1. PtPdRuNb in Pmmm, orthorhombic, 99Ru Mössbauer resonance: DFT (r2SCAN) ruthenium isomer shift referenced to metallic ruthenium -0.23 mm/s, Ru Mössbauer quadrupole coupling constant e²qQ -0.30 mm/s, Vzz(Ru) -3.87 ×10²¹ V/m², ηQ(Ru) 0.60
2. AgZrMg₄ in P4/mmm, tetragonal: DFT (r2SCAN) CIE 1976 lightness 83, CIELAB a* 3, b* -4, metric chroma C*ab 5
3. Bi₂InCs₃ in Ibam, orthorhombic: r2SCAN+rVV10 elastic tensor component C11 14.6 GPa, elastic tensor component C12 8.2 GPa, elastic tensor component C13 4.2 GPa, elastic tensor component C22 23.1 GPa, elastic tensor component C23 8.6 GPa, elastic tensor component C33 27.0 GPa
4. AuOCl in R-3, rhombohedral: DFT (r2SCAN) conduction-band density-of-states effective mass 1.9 m_0, effective density of states in the conduction band at room temperature 6.6e+19 cm⁻³, energy difference between the first and second conduction bands 0.45 eV, effective mass of a hole (m*h) 8.3 m_0, density-of-states mass md* for holes 16 m_0, hole effective density of states (Nv) at room temperature 1.7e+21 cm⁻³
5. AuCuZr in I4mm, tetragonal: DFT (r2SCAN) interband part of Im ε(ω) at a photon energy of 3 eV 11, interband part of Im ε(ω) at a photon energy of 5 eV 12
6. SnSrK₂Te₄ in I-42m, tetragonal: DFT (r2SCAN) bandgap (r2SCAN, SOC not included) 1.22 eV
7. PbY2CdO6 in R3: DFT (r2SCAN) electron effective mass 0.49 m_0
8. ScY₄Se₅ in I4/m, tetragonal: DFT (r2SCAN) bare plasma frequency ωpl 5.56 eV, root-mean-square Fermi velocity 7.16 ×10⁵ m/s, product of resistivity and mean free path 12.0 ×10⁻¹⁶ Ω m², minimum unscreened plasma frequency 5.42 eV, ħω_p (max) 5.82 eV, figure of merit ρλ along the optimal transport axis 11.1 ×10⁻¹⁶ Ω m²
9. UTe₂Cl₂ in C2/m, monoclinic: r2SCAN+rVV10 V/N 31.8 Å³ per atom
10. VAgTl₂Br₆ in P-1, triclinic: r2SCAN+U+rVV10 shifted to the HSE06 gap calculated offset of the absorption onset above the band gap 0.09 eV, E_onset (direct absorption, α = 10/μm) 3.42 eV, direct absorption coefficient at 589 nm 0.00 per μm, theoretical maximum power conversion efficiency of a 0.5 μm thick solar cell from direct absorption 14.2 %
11. Ru₅Ta in Cmmm, orthorhombic, 99Ru Mössbauer resonance: DFT (r2SCAN) average isomer shift relative to Ru metal 0.04 mm/s
12. ZnCu₂Fe in P4mm, tetragonal: DFT (r2SCAN) ρλ along the worst axis 10.6 ×10⁻¹⁶ Ω m², current spin polarisation P 51 %